Calculations on Fe12CoGe3 in Pm-3m, #221 with DFT (PBEsol) yield a current-weighted electron mean free path at 300 K of 8.5 nm and a net majority-spin polarisation of the electric current of 85 %.
With DFT (PBEsol), we obtain for Ni8N in Fm-3m, #225 a current-weighted electron mean free path at 300 K of 4.8 nm and a net majority-spin polarisation of the electric current of 7 %.
With DFT (PBEsol), we obtain for Fe4Ge in I4/m, #87 a current-weighted electron mean free path at 300 K of 8.6 nm and a net majority-spin polarisation of the electric current of 73 %.
Calculations on Co3NiPt4 in I4/mmm, #139 with DFT (PBEsol) yield a current-weighted electron mean free path at 300 K of 34 nm and a net majority-spin polarisation of the electric current of 80 %.
With DFT (PBEsol), we obtain for Co3Al in Fm-3m, #225 a current-weighted electron mean free path at 300 K of 17 nm and a net majority-spin polarisation of the electric current of 87 %.
Calculations on NiTa3S6 in P6322, #182 with DFT (PBEsol) yield a current-weighted electron mean free path at 300 K of 3.2 nm and a magnitude of the current spin polarization of 0.0 %.
With DFT (PBEsol), we obtain for EuOs2P2 in I4/mmm, #139 a current-weighted electron mean free path at 300 K of 10 nm and a net majority-spin polarisation of the electric current of 45 %.
With DFT (PBEsol), we obtain for FePd6Cu in P4/mmm, #123 a current-weighted electron mean free path at 300 K of 24 nm and a net majority-spin polarisation of the electric current of 67 %.
With DFT (PBEsol), we obtain for Fe3Pt5 in Cmmm, #65 a current-weighted electron mean free path at 300 K of 5.3 nm and a magnitude of the current spin polarization of 0.0 %.
Calculations on Fe2AlB2 MAB phase with DFT (PBEsol) yield a current-weighted electron mean free path at 300 K of 5.8 nm and a net majority-spin polarisation of the electric current of 81 %.
With DFT (PBEsol), we obtain for tetragonal Fe2B in I4/mcm, #140 a current-weighted electron mean free path at 300 K of 6.5 nm and a net majority-spin polarisation of the electric current of 48 %.
Calculations on perovskite SrFeO3 with DFT (PBEsol) yield a current-weighted electron mean free path at 300 K of 8.5 nm and a net majority-spin polarisation of the electric current of 16 %.
Calculations on orthorhombic MnCoGe with DFT (PBEsol) yield a current-weighted electron mean free path at 300 K of 10 nm and a net majority-spin polarisation of the electric current of 81 %.
Calculations on Co3Ru in P-6m2, #187 with DFT (PBEsol) yield a current-weighted electron mean free path at 300 K of 5.1 nm and a magnitude of the current spin polarization of 0.0 %.
Calculations on Heusler Ru2MnSn with DFT (PBEsol) yield a current-weighted electron mean free path at 300 K of 3.5 nm and a magnitude of the current spin polarization of 0.0 %.
Calculations on Ni5Pd3 in P4/mmm, #123 with DFT (PBEsol) yield a current-weighted electron mean free path at 300 K of 37 nm and a net majority-spin polarisation of the electric current of 80 %.
With DFT (PBEsol), we obtain for Y2FeRu3 in R-3m a current-weighted electron mean free path at 300 K of 4.6 nm and a net majority-spin polarisation of the electric current of 34 %.
With DFT (PBEsol), we obtain for Sc2Fe3Si in P63/mmc, #194 a current-weighted electron mean free path at 300 K of 5.4 nm and a magnitude of the current spin polarization of 0.0 %.
Calculations on FeNi5 in Cmmm, #65 with DFT (PBEsol) yield a current-weighted electron mean free path at 300 K of 70 nm and a net majority-spin polarisation of the electric current of 89 %.
Calculations on D023 MnPd3 with DFT (PBEsol) yield a current-weighted electron mean free path at 300 K of 11 nm and a magnitude of the current spin polarization of 0.0 %.
Calculations on o-Fe3B with DFT (PBEsol) yield a current-weighted electron mean free path at 300 K of 2.2 nm and a net majority-spin polarisation of the electric current of 46 %.
With DFT (PBEsol), we obtain for BaCr2As2 in I4/mmm, #139 a current-weighted electron mean free path at 300 K of 3.1 nm and a magnitude of the current spin polarization of 0.0 %.